ordered In0.5Al0.5Sb (space group Ima2, No. 46)
functional: PET-OMat-S (machine-learned potential)
enthalpy of formation: -0.1 eV/atom

HfNb7C2N6 (space group Pmm2), -2.4% biaxial strain in the (100) plane
functional: PBE
DOS within ~0.4 eV of EF: 0.430 states/eV per atom
strain energy Es: 31.07 meV atom⁻¹
half-trace of the in-plane stress tensor (compression negative): -19.25 GPa

Al2CS (space group R3m, No. 160)
functional: PBE0
calculated bandgap energy: 2.4 eV

Ti2NbHfSi4 (space group Pmmm, No. 47)
functional: PBEsol
longest Hf bond length in the first coordination shell: 2.912 Å

HfZrO4 (space group Pc), +2% biaxial strain in the (100) plane
functional: LDA
atomic volume: 11 Å³/atom

ordered CrP0.5As0.5 (space group Pmn2_1, No. 31), [010] axis strained uniaxially by +1%
functional: PBE
remark: doubtful
magnetic moment per atom: 0.4 μB/atom

BiGaFe3Mn3 (space group P-6m2, No. 187)
functional: PBE
atomic volume: 14 Å³/atom

V2S5 (space group Cmmm, No. 65), P2/m before relaxation
functional: LDA
DOS within ~0.2 eV of EF: 0.584 states/eV per atom
spin polarization near EF: 13.47 %
largest local magnetic moment (spin contribution): 0.545 μ_B
ΔE relative to Cmmm: -0.02 meV atom⁻¹